First-principles data

## monoclinic P21/c HfO2 with 3.12% anion-site N doping and 1.56% of O sites vacant for charge compensation, sharing the in-plane lattice of the polar phase's (001) film at 0% biaxial strain, in the orientation where its own energy is lowest, Hf32O61N2 computational cell
DFT (LDA) results
remark: not checked against measurements
energy relative to the polar o-phase (Pca2_1) film: -50.0 meV per formula unit

## polar orthorhombic (Pca21) Hf0.5Zr0.5O2 with Ba on 6.25% of the cation sites and compensating vacancies on 3.12% of the O sites, epitaxially strained to the (001) plane of the polar phase at +2% biaxial strain, in its own lowest-energy orientation, single Hf15Zr15Ba2O62 SQS
HSE06 on r2SCAN+rVV10 geometries results
remark: not checked against measurements
energy relative to the polar o-phase (Pca2_1) film: -13.7 meV per formula unit

## monoclinic ZrO2, space group P21/c, doped with calcium (6.25% of cation sites) and containing 3.12% compensating oxygen vacancies, epitaxially strained to the (001) plane of the polar phase at +2% biaxial strain, in its own lowest-energy orientation, single Zr30Ca2O62 SQS
HSE06 on r2SCAN+rVV10 geometries results
remark: not checked against measurements; the polar phase is strongly distorted
energy relative to the polar o-phase (Pca2_1) film: -81.7 meV per formula unit

## Hf0.5Zr0.5O2:La,Ta (6.25 and 6.25 cat%, respectively) in the monoclinic P21/c phase, epitaxially strained to the (001) plane of the polar phase at 0% biaxial strain, in its own lowest-energy orientation, single Hf14Zr14La2Ta2O64 SQS
DFT (LDA) results
remark: not checked against measurements
energy relative to the polar o-phase (Pca2_1) film: -19.3 meV per formula unit